RuAl (Pm-3m), randomly placed Si atoms on Al sites, 6.1 per 100 lattice sites, or 12% of the Al sites; PBEsol; closest Si···Si contact: 3.00 Å; d_min(Si–Al): 2.94 Å; d_min(Si–Ru): 2.47 Å; closest Al···Al contact: 2.89 Å; d_min(Al–Ru): 2.52 Å; closest Ru···Ru contact: 2.72 Å
one more H atom on RhAl(110) with Al/Rh termination and 11.9 H per nm² already adsorbed, 1.01 nm² cell; optB88-vdW//rev-vdW-DF2 (remark: the same calculation in rev-vdW-DF2 missed its lab check on clean surfaces); E_f [reference species: H2(g)]: -0.05 eV; shift in adsorption energy vs. the clean surface (positive if weaker): 0.38 eV
gaseous ZnCl2(PMe3), name: dichloro(trimethylphosphine)zinc; G0W0@ωB97X-D3(BJ)//ωB97X-D3(BJ) (remark: not checked against measurements); E_B of occupied level 2 (numbered from the HOMO, degenerate levels grouped): 10.4 eV; E_B of occupied level 3 (numbered from the HOMO, degenerate levels grouped): 10.8 eV; E_B of occupied level 4 (numbered from the HOMO, degenerate levels grouped): 11.2 eV; E_B of occupied level 5 (numbered from the HOMO, degenerate levels grouped): 11.4 eV; E_B of occupied level 6 (numbered from the HOMO, degenerate levels grouped): 12.9 eV; E_B of occupied level 7 (numbered from the HOMO, degenerate levels grouped): 13.2 eV
bixbyite In2O3 (Ia-3), N on O's site next to a vacancy of In, charge 0, spin 1, on the In site with 6 O at a mean 2.19 Å, about C1 symmetry, nucleus: N with 1 O at 1.24 Å and 2 In at 2.50 to 2.54 Å, part of the defect and with the most spin; r2SCAN on HSE06 geometries; ¹⁴N nuclear quadrupole coupling constant: 1.91 MHz; N↑ − N↓ in the atom's Voronoi cell: 1.187 electrons
a-InGaZnO (In:Ga:Zn = 2:1:1), O atom (bonded to 3 In; 3.48 Å from the defect) at an O vacancy holding one H (charge -1; as H on metal; the missing O was bonded to 1 In, 1 Ga and 1 Zn; nearest metals Ga at 1.5 Å, In at 1.9 Å, Zn at 2.4 Å, Ga at 3.4 Å and Ga at 3.6 Å); r²SCAN (remark: not checked against measurements; a learned potential made the glass; it may ionize in a larger cell; metals trap two of the electrons, and in HSE06 such forms are almost never as stable as charge +1; without the cell's charged background, about 0.2 eV higher per unit of positive charge; with the core hole its sign may differ); initial-state O 1s core-level shift (CLS) from the mean O binding energy in the defect-free film: -0.64 eV; initial-state O 1s core-level shift (CLS) from the same atom's binding energy in the pristine structure: -0.12 eV
bare Cu(111) surface, surface Cu atom (bonded to 9 Cu, and to Ge of the adsorbate; level with the adsorbate-free surface's top heavy atom) beside the adsorbed product of the step GeH4 → GeH3* + H*, coverage 1.14 per nm²; r2SCAN ΔSCF on r2SCAN+rVV10 geometries (remark: its lab check passed, but had no case like this; the product may have lower forms); Cu 2p3/2 binding energy (referenced to the Fermi level, calibrated to one measured line): 932.88 eV; Cu 2p3/2 CLS relative to the substrate component: 0.07 eV; initial-state contribution to the substrate-referenced copper 2p3/2 binding-energy shift: 0.09 eV; core-hole screening contribution to the Cu 2p3/2 BE shift relative to the substrate signal: -0.02 eV
ZnO in the flat-layer P6_3/mmc-type hexagonal structure (planarity imposed), 25% of cation sites occupied by Cd, clamped to the wurtzite phase's (0001) plane at +3% biaxial strain, one quasi-random Zn36Cd12O48 cell; LDA (remark: not checked against measurements); cell parameter a: 3.376 Å; c: 4.690 Å
SiH2Cl adsorbed on Si-terminated NiSi2(111) precovered with 9.5 Cl per nm², 1.15 nm² cell; RPBE//rev-vdW-DF2 (remark: the same calculation in rev-vdW-DF2 missed its lab check on clean surfaces; the surface itself rearranges; the layer rearranges into a higher form than its reference, and a lower one may exist); E_f [SiH4(g)/HCl(g)/H2(g) reference]: 1.07 eV; shift in adsorption energy vs. the clean surface (positive if weaker): 2.03 eV
gas-phase reaction Ti(NEt2)(OMe)3 → Ti(OMe)3 + NEt2; a collision-limit estimate on CCSD(T)//PBE0-D3(BJ) (remark: not checked against measurements); upper limit of log10 k∞ (k∞ in s⁻¹) at 200 °C: -13.2; upper limit of log10 k∞ (k∞ in s⁻¹) at 300 °C: -7.3; upper limit of log10 k∞ (k∞ in s⁻¹) at 400 °C: -3.2
substitutional F at the O site in a-InGaZnO with In:Ga:Zn = 4:1:1, at an O site originally bonded to Zn at 1.96 Å, In at 2.09 Å, In at 2.14 Å, In at 2.20 Å; HSE06 (remark: a learned potential made the glass; not checked against measurements; one site in one model); Fermi level, counted upwards from the conduction band minimum, at which the ion takes two electrons and parts into a neutral O vacancy and a distant ion (charge +1): 0.86 eV
the reaction Co(CO)4* → Co(CO)3* + CO* on Co/Si-terminated CoSi(100) precovered with 5.1 CH3 per nm², 1.17 nm² cell; optB88-vdW//rev-vdW-DF2 (remark: the same calculation in rev-vdW-DF2 missed its lab check on clean surfaces' barriers; a pose with a barely broken bond is lower; an adsorbed state may be short-lived; it may split as it lands; the barrier may be too low, as DFT didn't follow the whole path; no saddle was found on the path); proposed-path barrier height above the adsorbed initial state: 0.12 eV
Ti(N(CH3)2)4(g) + 6 SiH2I2(g) → TiSi2(s) + 4 SiHI3↑ + 4 CH3NCH2↑ + 6 H2↑; r2SCAN+rVV10//rev-vdW-DF2 (remark: this method missed its lab check, putting depositions too far uphill); ΔE_el for the reaction: 5.26 eV; Δ_rG at 200 °C, p_i = 1 bar for every gas: 0.41 eV; Δ_rG at 300 °C, p_i = 1 bar for every gas: -0.43 eV; Δ_rG at 400 °C, p_i = 1 bar for every gas: -1.30 eV
bare tetragonal W2N(001), of the β-Mo2N type, etch step XeF2(g) → F (on 1 W) + XeF (near the surface, with no covalent bond to it) (XeF2 breaking its Xe-F bond), 1.46 nm² cell; r2SCAN+rVV10 (remark: not checked against measurements; the surface is metastable, as it has a lower form); ΔE_rxn (separated reactants → product): -4.69 eV
Zr(OH)3-NHZr(OH)3 + HF2⁻ reaction in water (Zr–N cleavage, cluster model of an oxidized Zr nitride surface), 3 further explicit waters, etchant at 1 mol/L, a path on which the metal first binds the new group; LC-ωPBE-D3(BJ)/SMD//B3LYP-D4 (remark: this method missed its lab check; includes the metal's uptake of water; the metal may hold too few waters; forms with a further bridge, which can be much lower, were left out); Gibbs free energy of the reactant complex relative to the separated reactants at 25 °C: -132.6 kJ mol⁻¹; Gibbs free energy of the first transition state (Zr-F bond formation) relative to the separated reactants at 25 °C: -111.4 kJ mol⁻¹; G(first intermediate) − G(separated reactants) at 25 °C (intermediate with the bond intact and a new non-water group on the metal): -172.6 kJ mol⁻¹; G_rel(TS2) at 25 °C (Zr–F bond making, isolated reactants = 0): -150.2 kJ mol⁻¹; Gibbs free energy of the second intermediate (bond intact, new non-water ligand on the metal) relative to the separated reactants at 25 °C: -215.9 kJ mol⁻¹; G(TS3, Zr-N breaking) − ΣG(isolated reactants) at 25 °C: -144.2 kJ mol⁻¹
indium zinc oxide (amorphous, 1 In per 5 Zn), Zn atom (bonded to 4 O; 3.49 Å from the defect) at an O vacancy (charge 0; the missing O was bonded to 1 In and 3 Zn; nearest metals Zn at 1.5 Å, Zn at 2.0 Å, Zn at 2.4 Å, In at 2.5 Å and Zn at 3.1 Å); LAK on r2SCAN geometries (remark: such values missed their lab check; a learned potential made the glass; the sign means little, as η is near 1); ⁶⁷Zn quadrupole coupling C_Q (eQV_zz/h): -16.6 MHz
dicobalt hexacarbonyl tert-butylacetylene adsorbed on bare Si(100), with buckled dimers (p(2×2)), coverage 0.42 per nm², intact; HSE06-D3//r2SCAN+rVV10 (remark: the same calculation in r2SCAN+rVV10 missed its lab check; partly dissociated, with a bond stretched by over 18%); adsorption energy (negative if bound): -3.45 eV
low-density a-InGaZnO4 (4.75 g/cm³) with interstitial O, Fermi level at the conduction band minimum, against ½O2; r²SCAN (remark: a learned potential made the glass; not checked against measurements, and a related check on crystals missed); standard deviation of the site-dependent formation energy for the charge state q = -2: 0.32 eV
F-covered monoclinic HfO2(-111), 18.3 F atoms/nm², ligand transfer F* + SiBr4 → Br* + SiFBr3, which hands Br to a top Hf atom (originally bonded to 5 F and 3 O), 1.31 nm² cell; RPBE//r2SCAN+rVV10 (remark: not checked against measurements; the product has a lower form; the starting site has a lower form; the surface is metastable, as it has a lower form); ΔE_r from isolated reactants to desorbed products: 1.46 eV; E_des of the gaseous product: -0.40 eV
SiH2Cl2* scission to SiHCl2* + H* on Si-terminated RhSi (011) (MnP structure type, axis convention b < a < c) precovered by 10.1 F nm⁻², 1.58 nm² cell; r2SCAN+rVV10//rev-vdW-DF2 (remark: the same calculation in rev-vdW-DF2 missed its lab check on clean surfaces' barriers; the layer has a lower arrangement that the search missed; the surface itself rearranges; counts from the reactant's rearranged layer; may include a further rebuilding of the surface; it binds differently on the clean surface); change in transition-state energy from the clean surface, with both energies relative to the gas: 0.05 eV
monolayer HfSe2 on a polar monolayer of CuInP2Se6, √3×√3 on 1×1 cells, rotated by 30°, the polar layer strained to fit, the polar layer's dipole towards HfSe2, which lies on its side with the Cu; rev-vdW-DF2 (remark: not checked against measurements; sensitive to the choice of valence shells); binding energy between the layers: 19.44 meV/Å^2; interlayer gap Δz between the interfacial atomic planes: 3.120 Å
a 2-atom Mn cluster on monolayer MoS2, lowest form found, unreacted with the surface; rev-vdW-DF2 (remark: the same calculation in r2SCAN+rVV10 missed its lab check; rests on an intact structure that is metastable against reacting with the surface); per-atom dissociation energy of the supported cluster into isolated adatoms: 0.36 eV; detachment energy of one atom to an isolated adatom: 0.72 eV
zinc-blende GaAs (F-43m), N on As's site next to interstitial H, net spin 0 μB at charge +1 and 1 μB at charge 0; DD-r2SCAN (remark: such barriers missed their lab check, and real ones can be far lower); Marcus electron-capture barrier, q = +1: 0.00 eV; hole capture barrier from Marcus theory (initial charge state 0): 0.17 eV
Si on C's site near the interface of nitrided SiO2 on the polar faces of 4H-SiC, 0.4 Å into the 4H-SiC from interface 2, the C face, (000-1), of 4H-SiC against nitrided SiO2, at a site bonded to 1 O + 3 Si; TASK (remark: one site in one model; shallow levels aren't counted); stable charge state across the 4H-SiC band gap: 0.00 e
the aqueous cleavage of the Si-N bond of Si(NH2)2(OH)-NHSiH3 (a cluster model of silicon nitride) by H3PO4, 1 further explicit water, etchant at 1 mol/L, associative path; LC-ωPBE-D3(BJ)/SMD//B3LYP-D4 (remark: this method missed its lab check; the vibrations don't confirm a saddle); relative Gibbs energy of TS1 (Si-O bond forming and H transfer, 25 °C, separated reactants taken as zero): -0.6 kJ mol⁻¹
H transfer to the surface (SiHCl3* → SiCl3* + H*) on the Si-terminated (112) slab of tetragonal MoSi2 with a preadsorbed Br layer of 6.5 atoms nm⁻², 1.24 nm² cell; rev-vdW-DF2 (remark: this method missed its lab check on clean surfaces' barriers; the surface itself rearranges; the layer rearranges into a lower form than its reference; the layer has a lower arrangement that the search missed; counts from the reactant's rearranged layer; the top may be too high, as its layer is in a higher form than the reactant's); activation barrier relative to the adsorbed reactant: 1.57 eV
bare β-Si3N4(0001), F atom (in CHF; bonded to C) of reacted CHF3 (split into CHF (on N) and 2 × F (on Si)), coverage 0.67 per nm²; PBEsol ΔSCF on r2SCAN+rVV10 geometries (remark: its lab check passed, but had no case like this; the surface is metastable, as it has a lower form; other products may be lower; less sure, as electrons probably drifted into a level that the hole pulls down); F 1s binding energy (referenced to the vacuum level of the adsorbate-free surface, calibrated to one measured line): 693.76 eV
step CH3CH2I* → C2H5* + I* on hfac-precovered Rh(111) (1.3 hfac/nm²), 1.57 nm² cell, hfac: hexafluoroacetylacetonate; RPBE//rev-vdW-DF2 (remark: not checked against measurements); ΔE_rxn (species adsorbed separately): -0.98 eV
single Mo adatom on Mg-substituted Al(111) (Mg in 1/4 of the top layer); r2SCAN+rVV10 (remark: functionals disagree on its spin; the added element's arrangement is assumed); closest Al separation at the diffusion saddle point (lowest-barrier hop): 2.34 Å; saddle-point height over the outermost atom of the clean surface, lowest-energy hopping path: 1.33 Å; absolute Hirshfeld spin moment of the adatom at the saddle point of the easiest hop: 2.53 μB
amorphous In-Ga-Zn oxide (In:Ga:Zn = 3:1:2), O atom (neighbours Zn at 2.04 Å (which has 5 O), In at 2.10 Å (5 O), In at 2.18 Å (5 O), In at 2.28 Å (5 O); 2.36 Å from the defect) at an O vacancy (charge +2; the missing O was bonded to 4 In; nearest metals In at 2.3 Å, In at 2.4 Å, In at 2.5 Å, In at 2.6 Å and Ga at 3.5 Å); r2SCAN with a full core hole (remark: such values missed their lab check; a learned potential made the glass); change in oxygen K-edge X-ray absorption onset energy from that of the same atom without the defect: -0.24 eV; shift in the center of gravity of the O K-edge absorption relative to the same atom without the defect: -0.14 eV
InN(10-10) clean surface, reaction Si2H6(g) → SiH3* + SiH3* (dissociative adsorption; SiH3 goes to the N atom and SiH3 to the In atom) at two bonded surface atoms (bare In and bare N), 1.61 nm² cell; r2SCAN+rVV10 (remark: not checked against measurements); reaction energy ΔE, separated reactants → product: -3.14 eV
α-quartz GeO2, Al_Ge defect, charge 0, spin 1/2, about C1 symmetry, nucleus: O with 1 Al at 1.70 Å and 1 Ge at 1.71 Å, 2.77 Å from the atom with the most spin; DD-PBE0 on HSE06 geometries (remark: HSE06, which gave the structure, may spread the hole too far); ¹⁷O hyperfine coupling (A_xx + A_yy + A_zz)/3: -1.27 MHz; electron–nuclear dipolar coupling constant T for ¹⁷O (A∥ = A_iso + 2T): -4.61 MHz; ¹⁷O C_Q: -6.08 MHz; N↑ − N↓ in the atom's Voronoi cell: 0.024 electrons
ordered Hf0.5Zr0.5O2 (Pc), Ta_Hf-H_i, an ordered alloy, in its lowest form at each charge; HSE06 (remark: not checked against measurements); transition level ε(0/1-) measured from the VBM: 4.78 eV; pressure coefficient of the energy separation from the VBM up to the (0/-1) level: 20 meV/GPa; pressure coefficient of the energy separation from the (0/-1) level up to the CBM: -9 meV/GPa